Computed values

PBE-1/2 on F 2p and O 2p gives ThPO$_3$F$_3$ (#9) (shells: F 2p O 2p) a band gap in PBE-1/2 on F 2p and O 2p of 7.86 eV.